DFT results

r²SCAN on r²SCAN+rVV10 geometries run on free-standing (100)-oriented film of polar orthorhombic HfO2 (Pmn21, 8 cation layers thick), Miller indices referred to a 3.4 × 5.1 × 3.8 Å cell, 2 H2O adsorbed per 39 Å² surface cell on each side (remark: not checked against measurements; sensitive to the arrangement of H) finished: magnitude of the difference between its faces' vacuum levels = 0.01 eV
PBEsol on r²SCAN+rVV10 geometries run on free-standing (100) slab of antipolar orthorhombic (Pbca) ZrO2 with 7 cation layers, indexing cell: 10.1 × 5.3 × 5.1 Å, adsorbates: none (remark: not checked against measurements) finished: magnitude of the difference between its faces' vacuum levels = 0.19 eV